Computed values

We ran r²SCAN on CoRh2Se2S2 (Imma) and found that its average volume per atom is 17.1 Å3/atom.